DFT results

Compound; Symmetry; Case; Functional; Remark; Result
Hf6ZrTiN2; P4/mmm; -; SevenNet-l3i5 (machine-learned potential); -; atomic volume 18.2 Å^3/atom
C6H4ClNO2; P-1; at p = 1.5 GPa; DFT-LDA; -; mh* (harmonic average over directions) 1.976 mₑ
Hf5NbCo4; P4/mmm; -; DFT (PBEsol); -; "N(E) within ~0.2 eV of EF 0.897 states/eV per atom; spin polarization P close to the Fermi level -7.03 %; maximum local spin moment 0.672 Bohr magnetons"
Ru2PdNi3GeSi2; Ama2; at p = 1.5 GPa; DFT (PBEsol); -; N(E) within ~0.4 eV of EF 0.603 states/eV per atom
CaIn2Pb; P4/mmm; -; DFT (PBEsol); without LO-TO splitting; highest-frequency Γ mode without LO–TO splitting 178 cm-1
In2Al4N3As3; Cm; -; HSE06 hybrid DFT; doubtful: it includes the strain energy of another functional's geometry; formation energy per atom -0.51 eV atom⁻¹
PbTiAs2O8; C2/m; on the lattice of BaTiAs2O8; DFT (PBEsol); -; median optical transition energy E_med 6.193 eV
La2Co3RuGe4; P-4m2; -; PBEsol+DMFT; -; "maximum long-time d-shell magnetic moment in the paramagnetic phase 0.450 Bohr magnetons; largest instantaneous d-shell magnetic moment 1.467 Bohr magnetons; mass enhancement m*/m 1.514"